CsRbSnBr6(110) surface (F-43m), 11.8 Å slab by PBE+D3(BJ) -> E_vac − E_VBM 6.32 eV